First-principles data

HSE predicts that N vacancy in Ge3N4 (space group P31c) (site 6c at 0.0 0.68 0.04) (remark: further charges may be stable) has a (+/0) CTL above the VBM of 1.90 eV, a (+/0) CTL below the CBM of 1.89 eV, a (0/-) CTL above the VBM of 2.43 eV and a (0/-) CTL below the CBM of 1.37 eV. DD-RSH-CAM gives P on In's site in InAl2P3 (space group Cc) (remark: further charges may be stable) a (2+/+) CTL above the VBM of 1.20 eV, a (2+/+) CTL below the CBM of 1.27 eV, a (+/0) CTL above the VBM of 1.45 eV and a (+/0) CTL below the CBM of 1.02 eV. HSE predicts that S_W in Mo1 S4 W1 (space group Amm2) has a (0/-) CTL above the VBM of 0.70 eV, a (0/-) CTL below the CBM of 0.83 eV, a (-/2-) CTL above the VBM of 1.35 eV and a (-/2-) CTL below the CBM of 0.18 eV. HSE gives N_Se in Na3 Se4 Si1 (space group P21/c) (Wyckoff position 4e at (0.48, 0.15, 0.22)) a (+/0) CTL above the VBM of 0.06 eV, a (+/0) CTL below the CBM of 2.67 eV, a (0/-) CTL above the VBM of 1.36 eV and a (0/-) CTL below the CBM of 1.37 eV. r²SCAN with HSE06 band edges predicts that Cu_Y in Cu1 Ge1 Se7 Y3 (space group P63) (remark: further charges may be stable) has a (-/2-) CTL above the VBM of 1.10 eV and a (-/2-) CTL below the CBM of 0.96 eV. r²SCAN with HSE06 band edges gives Cu_Zn in Cu2 S4 Sn1 Zn1 (space group Pmn21) a (0/-) CTL above the VBM of 0.11 eV and a (0/-) CTL below the CBM of 1.11 eV. r²SCAN with HSE06 band edges predicts that Ge vacancy in Ag2HgGeS4 (space group Pc) (remark: further charges may be stable) has a (2+/0) CTL above the VBM of 0.86 eV, a (2+/0) CTL below the CBM of 0.67 eV, a (0/2-) CTL above the VBM of 1.04 eV and a (0/2-) CTL below the CBM of 0.49 eV. PBE0 predicts that a nearest-neighbor Ge_Si–Si_N pair in β-Si3N4 (space group P63/m) (remark: Ge_Si–Si_N(+1) can rearrange into a lower defect; the host may rearrange around Ge_Si–Si_N(+1); Ge_Si–Si_N can rearrange into a lower defect) has a (2+/+) CTL above the VBM of 1.85 eV and a (+/-) CTL above the VBM of 2.75 eV. HSE gives v_Y in O4 Sr1 Y2 (space group Cmcm) a (2-/3-) CTL above the VBM of 1.63 eV and a (2-/3-) CTL below the CBM of 3.07 eV. HSE predicts that H_i in Cu2 O4 W1 (space group P-1) has a (+/0) CTL above the VBM of 1.20 eV, a (+/0) CTL below the CBM of 1.14 eV, a (0/-) CTL above the VBM of 2.02 eV and a (0/-) CTL below the CBM of 0.32 eV. r²SCAN with HSE06 band edges gives Be vacancy in chalcopyrite BeSiAs2 (space group I-42d) a (0/-) CTL above the VBM of 0.27 eV, a (0/-) CTL below the CBM of 1.39 eV, a (-/2-) CTL above the VBM of 0.66 eV and a (-/2-) CTL below the CBM of 1.00 eV. r²SCAN with HSE06 band edges predicts that Mg_In in Al3 As4 In1 (space group P-43m) has a (0/-) CTL above the VBM of 0.09 eV and a (0/-) CTL below the CBM of 2.09 eV. DD-RSH-CAM gives Li on Sr's site in Sr3TeS2 (space group Immm) (site 2a at 0 0 0) (remark: further charges may be stable) a (0/-) CTL above the VBM of 0.37 eV and a (0/-) CTL below the CBM of 2.90 eV. PBE0 predicts that Ca vacancy in CaF2 (space group Fm-3m) has a (-/2-) CTL above the VBM of 2.23 eV. HSE predicts that a nearest-neighbor Li_Al–Li_Al pair in Al1 N1 (remark: the host may rearrange around Li_Al–Li_Al(0); Li_Al–Li_Al can rearrange into a lower defect) has a (0/-) CTL above the VBM of 1.66 eV and a (0/-) CTL below the CBM of 3.94 eV. r²SCAN with HSE06 band edges predicts that Ga_Si in Ga4 O8 Si1 (space group C2/m) (remark: further charges may be stable) has a (0/-) CTL above the VBM of 1.26 eV and a (0/-) CTL below the CBM of 3.33 eV.